Formula; Case; Method; Remark; kL (300 K, defect conc. 1e17 cm⁻³) [W m-1 K-1]; kL (300 K, defect conc. 1e18 cm⁻³) [W m-1 K-1]; Lattice thermal conductivity (LTC) with 1 × 10^19 defects/cm^3 at T = 300 K [W m-1 K-1]; Lattice contribution to the thermal conductivity at 300 K with 1 × 10²⁰ defects per cm³ [W m-1 K-1]
3C-SiC; As_i center, charge +5, no free-carrier scattering; HSE06 (partly with r2SCAN force constants) + T-matrix and Boltzmann transport; "the same calculation in r2SCAN missed its lab check on dopants that give free carriers; the defect's scattering is probably a little low; may not be converged in the phonon mesh"; 539; 517; 396; 195